DFT results

orthorhombic lanthanum gallium oxide by HSE06 => calculated energy gap 5.50 eV [experiment: band gap 4.4 eV (orthorhombic perovskite)]